Simulation summary

Formula & Space group & System & Functional & Result \\
\hline
CaLaNi$_{2}$O$_{5}$ & P4/mmm, tetragonal & - & r2SCAN meta-GGA & highest spin magnetic moment among all atomic sites 1.200 Bohr magnetons \\
Ge2 S1 Se1 Sn2 Te2 & Pm & biaxial ε∥ = +3%, (001) plane & r2SCAN+rVV10 & volume per atom 28.1 Å³ per atom \\